Computed values

In4PAs2Sb in R3m, Te_Sb defect, substitution level 1/4 / PBE (remark: doubtful: it includes the strain energy of another functional's geometry) / ΔE_sub -0.58 eV
Ti2GaAs3 in P-6m2, Ge substituting for As (next to 3 Ga and 3 Ti), 1 in 12 / MACE-MPA-0 (machine-learned potential) / ΔE_sub 0.43 eV
MoWN2 in P3m1, In_W defect (site 1 of 2), substitution level 1/8 / PBEsol / ΔE_sub 3.39 eV
WMoS2Te2 in P3m1, Bi_W defect, substitution level 1/4 / vdW-DF-cx (remark: doubtful: it includes the strain energy of another functional's geometry) / ΔE_sub 3.70 eV
Hf2Zr3NbN6 in P3m1, Ta_Nb defect, substitution level 1/4 / PBEsol / ΔE_sub 0.02 eV
TiSSe in P-6m2, Br_Se defect, substitution level 1/8 / SevenNet-l3i5 (machine-learned potential) (remark: doubtful: it includes the strain energy of another functional's geometry) / ΔE_sub -0.39 eV
Pb2Sn4Se3Te3 in P2/m, Bi_Pb defect (next to 2 Se and 4 Te), substitution level 1/4 / PBEsol / ΔE_sub 0.77 eV
GaAlNP in P3m1, As_P defect (next to 1 Al and 3 Ga), 1 in every 8, with -1% equibiaxial strain parallel to (0001) in the ordered crystal's frame / LDA / ΔE_sub 0.69 eV
Cs5RbCl6 in P-3m1, S_Cl defect (site 3 of 3), substitution level 1/18 / PBEsol / ΔE_sub 3.53 eV
HfVO4 in Cmmm, Ti_Hf defect, substitution level 1/4 / PBEsol (remark: doubtful) / ΔE_sub 0.97 eV
In2GaAl3N6 in P3m1, Si substituting for N (site 6 of 6), 1 in 18 / r2SCAN+D3(BJ)-ATM (remark: doubtful: it includes the strain energy of another functional's geometry) / ΔE_sub 5.49 eV
zinc-blende GeC in F-43m, As substituting for C, 1 in 16 / PBE / ΔE_sub 2.31 eV
R8 Si in R-3, C_Si defect (site 2 of 2), substitution level 1/32 / PBEsol (remark: doubtful) / ΔE_sub 1.38 eV
Y4ZnP4O in P-43m, Cl_O defect, substitution level 1/4 / PBEsol / ΔE_sub 4.25 eV
graphite (C) in P6_3/mmc, B_C defect (site 1 of 2), substitution level 1/36 / PET-OMat-S (machine-learned potential) (remark: doubtful: it includes the strain energy of another functional's geometry) / ΔE_sub 0.92 eV
TaNbMo2P4 in Amm2, Pb_Mo defect (site 1 of 2), substitution level 1/6 / PBE (remark: doubtful: it relaxed to a cell whose proportions differ from the given one's by over 8%) / ΔE_sub 5.01 eV